| crystal | case | functional | remark | result |
|---|---|---|---|---|
| reaction MoH2Cp2* + H* → MoHCp2* + H2* on Si-terminated tetragonal MoSi2(112) | - | rev-vdW-DF2 | - | Mo-H distance in the transition state (breaking bond) 2.13 Å; H-H distance in the transition state (forming bond) 0.92 Å; magnitude of the transition state's imaginary frequency (rigid slab) 78 cm-1; net Bader charge on the adsorbate in the transition state 0.13 e; zero-point correction to the forward barrier -0.07 eV |
| reaction MoH2Cp2* → MoHCp2* + H* on Mo(110) precovered with 11.4 O per nm² | in-plane cell area 1.75 nm² | rev-vdW-DF2 | the layer has a lower arrangement that the search missed; the barrier may be far too high, as the path may not begin at the reactant's lowest pose; the layer rearranges into a higher form than its reference, and a lower one may exist; a lower path, on which other bonds change too, may exist | Mo-H distance in the transition state (breaking bond) 2.49 Å; magnitude of the transition state's imaginary frequency (rigid slab) 400 cm-1; net Bader charge on the adsorbate in the transition state -0.46 e; zero-point correction to the forward barrier -0.06 eV |
| MoH* → Mo* + H* on Si-terminated Mo3Si(110) | - | rev-vdW-DF2 | - | Mo-H distance in the transition state (breaking bond) 3.60 Å; magnitude of the transition state's imaginary frequency (rigid slab) 290 cm-1; net Bader charge on the adsorbate in the transition state -0.44 e; zero-point correction to the forward barrier -0.04 eV |